{"formula": "Co2PtGa3", "sg": "P4/mmm", "case": "on the lattice of Ru2PtGa3", "xc": "DFT (LDA)", "magnetic moment per atom [Bohr magnetons per atom]": 0.19}
{"formula": "wolframite-type nickel(II) tungstate", "case": "at p = 6 GPa", "xc": "hybrid DFT (HSE06)", "magnetic moment per atom [Bohr magnetons per atom]": 0.33}
{"formula": "PuCoC2", "sg": "Amm2", "xc": "PBEsol+SOC", "magnetic moment per atom [Bohr magnetons per atom]": 1.07}
{"formula": "PdCo4", "sg": "I4/mmm, no. 139", "case": "(100) plane strained biaxially by +1.5%", "xc": "DFT-PBEsol", "magnetic moment per atom [Bohr magnetons per atom]": 1.44}
{"formula": "Ba2CrNbO6", "sg": "Fm-3m", "case": "+1.6% uniaxial strain along [111]", "xc": "DD-r2SCANH", "remark": "not the ground state", "magnetic moment per atom [Bohr magnetons per atom]": 0.30}
{"formula": "VAu3", "sg": "Pm-3m", "xc": "r2SCAN+rVV10", "magnetic moment per atom [Bohr magnetons per atom]": 0.90}
{"formula": "Co4Cu2AgIr", "sg": "P3m1, no. 156", "xc": "DFT-PBEsol", "magnetic moment per atom [Bohr magnetons per atom]": 0.97}
{"formula": "Fe2LaSi2N", "sg": "Cmmm, no. 65", "xc": "DFT-PBEsol", "remark": "not the ground state", "magnetic moment per atom [Bohr magnetons per atom]": 0.00}
{"formula": "NiFe2Nb3", "sg": "I4/mmm, no. 139", "case": "constrained to the Hf3Fe2Ni lattice", "xc": "DFT-PBEsol", "magnetic moment per atom [Bohr magnetons per atom]": 0.31}
{"formula": "CoMn7", "sg": "R-3m, no. 166", "xc": "DFT (LDA)", "magnetic moment per atom [Bohr magnetons per atom]": 3.34}
{"formula": "Co2PtSc", "sg": "P4/mmm, no. 123", "xc": "DFT-PBEsol", "remark": "doubtful: it relaxed to a cell whose proportions differ from the given one's by over 8%", "magnetic moment per atom [Bohr magnetons per atom]": 0.66}
{"formula": "ZnFe2RuC", "sg": "P4/mmm, no. 123", "case": "at p = 15 GPa", "xc": "BLYP", "magnetic moment per atom [Bohr magnetons per atom]": 0.78}